DFT results

| Crystal | Symmetry | Case | Method | Remark | Result |
|---|---|---|---|---|---|
| tetragonal Hf7C2N5 | I4/mmm, no. 139 | Ti replacing Hf (site 3 of 4), 14.3% Ti doping | rMS-RPBEl | - | density of states within about 0.4 eV of the Fermi level 0.259 states/eV per atom |
| TaCo7 | Fm-3m | neutral Co-on-Ta antisite, 32-atom cell | r²SCAN+rVV10 | - | density of states within about 0.4 eV of the Fermi level 0.758 states/eV per atom; spin polarisation near the Fermi level -65.26 %; net spin moment of the cell 44.6 μB; largest spin moment on one atom 2.085 μB |
| La4Ni3O8 | I4/mmm | C substituting for O (site 1 of 3), 1 in 16 | r²SCAN | - | density of states within about 0.4 eV of the Fermi level 0.113 states/eV per atom; spin polarisation near the Fermi level -5.74 %; net spin moment of the cell 5.974 μB; largest spin moment on one atom 0.917 μB |
| Y4AgSeS2 | P2/m | - | LDA | - | density of states within about 0.4 eV of the Fermi level 0.540 states/eV per atom |
| tetragonal Sc7MoN8 | P4/mmm, no. 123 | widely separated impurity pair | LDA | - | density of states within about 0.4 eV of the Fermi level 0.204 states/eV per atom |
| Co2Pt3Ni | P4/mmm | Fe substituting for Co (site 1 of 3), 25% Fe | rMGGAC | doubtful | density of states within about 0.4 eV of the Fermi level 0.965 states/eV per atom; spin polarisation near the Fermi level -52.11 %; net spin moment of the cell 5.926 μB; largest spin moment on one atom 3.339 μB |
| Ni3In | Pm-3m | Ge substituting for In, 12.5% Ge | MS-PBEl | - | density of states within about 0.4 eV of the Fermi level 0.676 states/eV per atom; spin polarisation near the Fermi level -43.70 %; net spin moment of the cell 7.308 μB; largest spin moment on one atom 0.361 μB |
| Mg2Mo3O8 | P63mc | Ag substituting for Mo, 1 in 6 | GGA-PBEsol | doubtful: this method may have relaxed the cell to another structure than the given one | density of states within about 0.4 eV of the Fermi level 0.241 states/eV per atom |